Simulation summary

Formula & Space group & Functional & Result \\
\hline
KPuBr₅ & No. 15 & r2SCAN+U & Pu atomic magnetic moment μ(Pu) 4.02 Bohr magnetons \\
AgPbPuSe₃ & No. 11 & r2SCAN+rVV10 & Pu atomic magnetic moment μ(Pu) 4.81 Bohr magnetons \\
Fe₄Ge & No. 87 & DFT-r2SCAN & Fe atomic magnetic moment μ(Fe) 2.70 Bohr magnetons; Ge atomic magnetic moment μ(Ge) -0.10 Bohr magnetons \\
YFe₄P₂ & No. 136 & DFT-r2SCAN & Y atomic magnetic moment μ(Y) -0.13 Bohr magnetons; Fe atomic magnetic moment μ(Fe) 2.70 Bohr magnetons \\
CeBiCl₆ & No. 12 & r2SCAN+rVV10 & Ce atomic magnetic moment μ(Ce) 0.99 Bohr magnetons \\
Ca4NiZn & C2/c & DFT-r2SCAN & Ni atomic magnetic moment μ(Ni) 0.26 Bohr magnetons; Zn atomic magnetic moment μ(Zn) 0.04 Bohr magnetons \\
spinel MgCr₂S₄ & - & DFT-r2SCAN & Cr atomic magnetic moment μ(Cr) 2.80 Bohr magnetons; S atomic magnetic moment μ(S) -0.07 Bohr magnetons \\
Cs3NpCl8 & Cc & r2SCAN+U & Np atomic magnetic moment μ(Np) 2.25 Bohr magnetons \\
Ca₅MgGa₂ & No. 140 & DFT-r2SCAN & Mg atomic magnetic moment μ(Mg) 0.07 Bohr magnetons \\
Gd₂Ir₂Cu & No. 71 & DFT-r2SCAN & Gd atomic magnetic moment μ(Gd) 7.06 Bohr magnetons; Ir atomic magnetic moment μ(Ir) -0.10 Bohr magnetons \\
La₄GaBiO & No. 63 & r2SCAN+rVV10 & Ga atomic magnetic moment μ(Ga) -0.07 Bohr magnetons \\
KSrPuBr₆ & No. 163 & r2SCAN+rVV10 & Pu atomic magnetic moment μ(Pu) 4.80 Bohr magnetons \\
Ni₃Mn₂V(PO₄)₆ & No. 146 & r2SCAN+U & V atomic magnetic moment μ(V) 0.07 Bohr magnetons \\
C₈H₃ClN₃OS₄ & No. 33 & r2SCAN+rVV10 & O atomic magnetic moment μ(O) 0.05 Bohr magnetons \\
K₈CmO₆ & No. 148 & DFT-r2SCAN & μCm 5.95 Bohr magnetons; O atomic magnetic moment μ(O) -0.07 Bohr magnetons \\
PaUSb4 & P4mm & r2SCAN+rVV10 & Pa atomic magnetic moment μ(Pa) 0.07 Bohr magnetons \\